formula; symmetry; case; method; remark; result; lab value
hexagonal CoCu; P-6m2; (11-20) face, 4.9 Å slab; DFT-PBE; -; work function 3.80 eV; -
AlB2-type YB2; P6/mmm; Zr substituting for Y, 1 in 8; DFT-PBEsol; -; substitution energy -1.12 eV; -
trigonal PtNiCuAl₂; P3m1; (11-20) face, 6.1 Å slab; DFT-PBE; -; work function 4.61 eV; -
cubic Mg₃ZnO₄; Pm-3m; -; DFT-r2SCAN; -; formation energy -2.61 eV per atom; -
BiSb3Se2Te4; Cm; neutral Sb-on-Te antisite (site 2 of 4), 30-atom cell, from the pure elements; PBE+D3; doubtful: it includes the strain energy of another functional's geometry; formation energy 0.78 eV; -
rhombohedral NaSbSSe; R3m; -; DFT-r2SCAN; -; mean electron effective mass 0.22 electron masses; -
hexagonal TaSe₂; P6₃/mmc; two-dimensional (2D) nanosheet, 1L nanosheet; optB88-vdW; -; formation energy -0.76 eV per atom; -
TaWSe4; P-6m2; neutral W vacancy, 24-atom cell, from the pure elements; r2SCAN+rVV10; doubtful: it includes the strain energy of another functional's geometry; formation energy 4.83 eV; -
monoclinic Pt₃Ni₅Si₈; Pm; palladium incorporated on the nickel sublattice (PdNi) (site 2 of 5), Pd doping level: 20%; DFT-PBE; -; "lattice constant a 5.402 Å; lattice constant b 3.481 Å; lattice constant c 11.75 Å; mean distance from the doped site to its 10 nearest neighbours 2.647 Å; change in volume per atom 2.606 %"; -
tetragonal In₂GaAlSb₄; P-4m2; -; PET-OMat-S (machine-learned potential); -; "elastic constant C44 29.06 GPa; Poisson's ratio (Hill average) 0.275; Vickers hardness (empirical estimate) 3.281 GPa"; -
InNbSe2Te2; P2/m; -; DFT (LDA); doubtful: it includes the strain energy of another functional's geometry; formation energy -0.38 eV per atom; -
rhombohedral BAlNP; R3m; (11-20) face, 4.7 Å slab; WC; -; electron affinity 4.72 eV; -
AuZn; P63/mmc; -; PBEsol+D3(BJ); -; computed band gap 0.00 eV; AuZn (CsCl type, Pm-3m): band gap = 0 eV (a metal, no gap)
HfTaNb2N4; P3m1; -; DFT-PBE; -; density of states within about 0.4 eV of the Fermi level 0.237 states/eV per atom; -
monoclinic Sr₂CN₂Cl₂; C2/m; sulfur incorporated on the nitrogen sublattice (SN), S doping level: 12.5%; PBE0@PBE; doubtful; computed widest gap near the Fermi level 2.798 eV; -
monoclinic W₄Se₅S₃; Cm; -; DFT (LDA); -; "computed widest gap near the Fermi level 0.791 eV; computed gap between filled and empty levels 0.791 eV"; -